First-principles data

TiS in P-6m2 by vdW-DF-cx => B0 152 GPa
MoZr5N5 in C2/m, #12 by PET-OMAD-S (machine-learned potential) => B0 215 GPa
InMnVF6 in P312, #149 by MACE-MPA-0 (machine-learned potential) => B0 32 GPa
CsH in Fm-3m, #225, in the RbH lattice by PBEsol+D3(BJ) => B0 20 GPa [measured: unstrained CsH (6-coordinated): bulk modulus 8 GPa]
MgPb2SnS4 in C2/m, #12 by PET-OMat-S (machine-learned potential) => B0 53 GPa
Mo2IrCo2Pt3 in Pmm2 by DFT (r2SCAN) => B0 267 GPa
C12H4I4Te2S4 in P-1, #2 by rVV10 => B0 15 GPa
MgVS2 in C2/m, #12 by DFT (r2SCAN) => B0 88 GPa
TaIr in Cmcm by MACE-MPA-0 (machine-learned potential) => B0 272 GPa
Zr2Au4Cd3 in P-3m1, #164 by PET-MAD-S 1.6 (machine-learned potential) => B0 106 GPa
Fr3HBr2 in P-3m1, #164, in the Fr3HCl2 lattice by HSEsol => B0 16 GPa
Nb in Im-3m by CHGNet 0.3.0 (machine-learned potential) => B0 132 GPa [measured: bulk modulus 171 GPa (isothermal, diamond anvil cell XRD)]
C5H4Br2OS2 in C2/c by rVV10 => B0 15 GPa
CsGeBiCl6 in P312, #149, in the CsGeBiBr6 lattice by DFT-PBEsol => B0 6 GPa
FrAg2CuS2 in C2/m, #12 by PET-MAD-S 1.6 (machine-learned potential) (remark: doubtful: it relaxed to a cell whose proportions differ from the given one's by over 8%) => B0 12 GPa
TaSnSe2 in P63/mmc, #194 by DFT (r2SCAN) => B0 68 GPa